Calculated properties

compound  space group  functional  largest lasting moment of a d shell in the paramagnet [μB]  largest instantaneous moment of a d shell [μB]
Ca3Ni2O6  R-3c  PBEsol+DMFT  1.876  1.915